Calculated properties

Formula, Space group, Theory, Result
BiLa3, "Pm-3m, No. 221", GGA-PBE, net magnetic moment μ 0.0 Bohr magnetons per atom
HfZrO4, P21, r²SCAN, crystal density 7.91 g cm⁻³; energy relative to competing phases -5 meV/atom; cohesive energy 7.67 eV atom⁻¹